Q: What does r²SCAN give for the (1 0 0) face of lithium ozonide (LiO3) [Imm2, #44] (t_film = 8.2 Å)?
A: The average distance from each atom to its closest neighbor is 1.510 Å, the slab thickness d between the centres of the outermost atoms is 6.791 Å and the minimum atomic pair distance r_min is 1.332 Å.

Q: What does r²SCAN give for the (10-10) face of Ga2Cu3Y [P6_3/mmc, #194] (t_film = 7.1 Å)?
A: The average distance from each atom to its closest neighbor is 2.497 Å, the slab thickness d between the centres of the outermost atoms is 6.192 Å and the minimum atomic pair distance r_min is 2.317 Å.

Task: estimate the r²SCAN result for the (11-20) face of AlGaAsSb [R3m, #160] (t_film = 8.4 Å).
Answer: average distance from each atom to its closest neighbor 2.513 Å, slab thickness d between the centres of the outermost atoms 7.252 Å and minimum atomic pair distance r_min 2.417 Å

Q: What does HSE give for the (100) surface of BeCd2SeTe2 [I-4m2] (4.2 Å film)?
A: The average distance from each atom to its closest neighbor is 2.478 Å, the slab thickness d between the centres of the outermost atoms is 3.083 Å and the minimum atomic pair distance r_min is 2.344 Å.

Q: What does r²SCAN give for the (010) surface of Sn5GeSe6 [C2/m] (18.7 Å film)?
A: The average distance from each atom to its closest neighbor is 2.830 Å, the slab thickness d between the centres of the outermost atoms is 16.82 Å and the minimum atomic pair distance r_min is 2.590 Å.

Task: estimate the GGA-PBEsol result for the (10-10) surface of UPdIn [P-62m] (6.2 Å film).
Answer: average distance from each atom to its closest neighbor 2.768 Å, slab thickness d between the centres of the outermost atoms 4.640 Å and minimum atomic pair distance r_min 2.712 Å

Task: estimate the GGA-PBEsol result for a slab cut parallel to the (010) plane of CdMg5S6 (slab thickness ca. 11 Å, Miller indices {110} in the underlying cubic lattice, Se substitution at the outermost S positions).
Answer: average distance from each atom to its closest neighbor 2.544 Å, distance between the outermost atomic planes 9.796 Å and distance from a substituent to the closest unsubstituted atom of the slab 2.667 Å

Task: estimate the r²SCAN result for the (11-20) face of BiSnCuCo [P3m1, #156] (t_film = 8.1 Å).
Answer: average distance from each atom to its closest neighbor 2.533 Å, slab thickness d between the centres of the outermost atoms 6.444 Å and minimum atomic pair distance r_min 2.487 Å

Task: estimate the r²SCAN result for the (1 0 1) face of Ti2Ge [P4/nmm, #129] (t_film = 9.7 Å).
Answer: average distance from each atom to its closest neighbor 2.589 Å, slab thickness d between the centres of the outermost atoms 8.393 Å and minimum atomic pair distance r_min 2.475 Å

Task: estimate the r²SCAN result for the (0 0 1) face of SnCuNb [Pnma, #62] (t_film = 11.8 Å).
Answer: average distance from each atom to its closest neighbor 2.607 Å, slab thickness d between the centres of the outermost atoms 9.893 Å and minimum atomic pair distance r_min 2.497 Å

Q: What does r²SCAN give for the (1 0 0) face of Sn4Rh3 [C2/m, #12] (t_film = 6.3 Å)?
A: The average distance from each atom to its closest neighbor is 2.612 Å, the slab thickness d between the centres of the outermost atoms is 4.857 Å and the minimum atomic pair distance r_min is 2.577 Å.

Task: estimate the r²SCAN result for the (0 1 0) face of AuTlI6 [C2/m, #12] (t_film = 11.2 Å).
Answer: average distance from each atom to its closest neighbor 2.826 Å, slab thickness d between the centres of the outermost atoms 9.519 Å and minimum atomic pair distance r_min 2.568 Å

Task: estimate the GGA-PBEsol result for the (1 0 0) face of CoSmGe [Pnma, #62] (t_film = 3.6 Å) (remark: doubtful).
Answer: average distance from each atom to its closest neighbor 2.366 Å, slab thickness d between the centres of the outermost atoms 2.287 Å and minimum atomic pair distance r_min 2.330 Å

Task: estimate the GGA-PBEsol result for the (0 1 0) face of CrU2N3 [Immm, #71] (t_film = 7.4 Å) (remark: doubtful).
Answer: average distance from each atom to its closest neighbor 2.087 Å, slab thickness d between the centres of the outermost atoms 6.154 Å and minimum atomic pair distance r_min 1.866 Å

Task: estimate the r²SCAN result for the (101) surface of Zr2Ta2Rh [I4/mmm] (6.5 Å film).
Answer: average distance from each atom to its closest neighbor 2.636 Å, slab thickness d between the centres of the outermost atoms 5.387 Å and minimum atomic pair distance r_min 2.511 Å

Task: estimate the r²SCAN result for the (11-20) face of Zn2Ca2SrSi2 [R-3m, #166] (t_film = 10.4 Å).
Answer: average distance from each atom to its closest neighbor 2.683 Å, slab thickness d between the centres of the outermost atoms 8.738 Å and minimum atomic pair distance r_min 2.337 Å